VWGeSi3 (Amm2, no. 38), Mo_W, 1 in 6; r2SCAN+rVV10; substitution energy E_sub: -0.46 eV
(0 1 0) HfCoSi3 surface (Cmmm, no. 65), 10.2 Å film; DFT (r2SCAN); avg. NN distance r_NN: 2.304 Å; slab thickness between the outermost nuclei: 7.959 Å; shortest interatomic distance: 2.137 Å